We ran r2SCAN + a Boltzmann size-effect model on ZrIr (space group Cmcm) ((001) single crystal, in-plane transport perpendicular to [100], fully diffuse surface scattering (p = 0)) (remark: not checked against measurements; its bulk resistivity comes from a calculation that missed its lab check) and found that its 295 K resistivity of a square nanowire, 5 nm × 5 nm cross-section is 159 μΩ cm, its 295 K resistivity of a square nanowire, 10 nm × 10 nm cross-section is 101 μΩ cm and its 295 K resistivity of a square nanowire, 20 nm × 20 nm cross-section is 71.2 μΩ cm.
We ran r2SCAN + a Boltzmann size-effect model on CaPd5 (space group P6/mmm) ((10-11) top surface, current in that plane and perpendicular to [-12-10], single crystal with fully diffuse surfaces) (remark: not checked against measurements; its bulk resistivity comes from a calculation that missed its lab check) and found that its 295 K resistivity of a square nanowire, 5 nm × 5 nm cross-section is 41.7 μΩ cm, its 295 K resistivity of a square nanowire, 10 nm × 10 nm cross-section is 30.2 μΩ cm and its 295 K resistivity of a square nanowire, 20 nm × 20 nm cross-section is 24.5 μΩ cm.
We ran r2SCAN + a Boltzmann size-effect model on LiPdIn₂ (space group Fm3̄m) ((110) single crystal, in-plane transport perpendicular to [11̄0], fully diffuse surface scattering (p = 0)) (remark: not checked against measurements; its bulk resistivity comes from a calculation that missed its lab check) and found that its 295 K resistivity of a square nanowire, 5 nm × 5 nm cross-section is 28.6 μΩ cm, its 295 K resistivity of a square nanowire, 10 nm × 10 nm cross-section is 19.3 μΩ cm and its 295 K resistivity of a square nanowire, 20 nm × 20 nm cross-section is 14.4 μΩ cm.
When D022 Al₃Hf (D0_22 structure, (100) single crystal, transport along [010], fully diffuse surface scattering (p = 0)) is calculated with r2SCAN + a Boltzmann size-effect model (remark: not checked against measurements; its bulk resistivity comes from a calculation that missed its lab check), the 295 K resistivity of a square nanowire, 5 nm × 5 nm cross-section is 44.4 μΩ cm, the 295 K resistivity of a square nanowire, 10 nm × 10 nm cross-section is 26.8 μΩ cm and the 295 K resistivity of a square nanowire, 20 nm × 20 nm cross-section is 17.7 μΩ cm.
When MgIn₃ (space group Pm3̄m) ((111) single crystal, in-plane transport perpendicular to [101̄], fully diffuse surface scattering (p = 0)) is calculated with r2SCAN + a Boltzmann size-effect model (remark: not checked against measurements; its bulk resistivity comes from a calculation that missed its lab check), the 295 K resistivity of a square nanowire, 5 nm × 5 nm cross-section is 27.4 μΩ cm, the 295 K resistivity of a square nanowire, 10 nm × 10 nm cross-section is 17.6 μΩ cm and the 295 K resistivity of a square nanowire, 20 nm × 20 nm cross-section is 12.6 μΩ cm.
We ran r2SCAN + a Boltzmann size-effect model on PdAl2 (space group Fm-3m) ((111) top surface, current in that plane and perpendicular to [10-1], single crystal with fully diffuse surfaces) (remark: not checked against measurements; its bulk resistivity comes from a calculation that missed its lab check) and found that its 295 K resistivity of a square nanowire, 5 nm × 5 nm cross-section is 21.2 μΩ cm, its 295 K resistivity of a square nanowire, 10 nm × 10 nm cross-section is 13.6 μΩ cm and its 295 K resistivity of a square nanowire, 20 nm × 20 nm cross-section is 9.78 μΩ cm.
We ran r2SCAN with spin–orbit coupling + a Boltzmann size-effect model on D019 MoRh₃ (single-crystalline, specularity parameter p = 0, average over crystal orientations) (remark: not checked against measurements; its bulk resistivity comes from a calculation that missed its lab check) and found that its 295 K resistivity of a square nanowire, 5 nm × 5 nm cross-section is 40.7 μΩ cm, its 295 K resistivity of a square nanowire, 10 nm × 10 nm cross-section is 30.6 μΩ cm, its 295 K resistivity of a square nanowire, 20 nm × 20 nm cross-section is 25.4 μΩ cm and its 295 K resistivity of a square nanowire, 50 nm × 50 nm cross-section is 22.4 μΩ cm.
We ran r2SCAN + a Boltzmann size-effect model on Ni₂B (space group I4/mcm) (single-crystalline, (101) top surface, I ∥ [111̄], specularity parameter p = 0 at all surfaces) (remark: not checked against measurements; its bulk resistivity comes from a calculation that missed its lab check) and found that its 295 K resistivity of a square nanowire, 5 nm × 5 nm cross-section is 28.4 μΩ cm, its 295 K resistivity of a square nanowire, 10 nm × 10 nm cross-section is 18.3 μΩ cm and its 295 K resistivity of a square nanowire, 20 nm × 20 nm cross-section is 13.2 μΩ cm.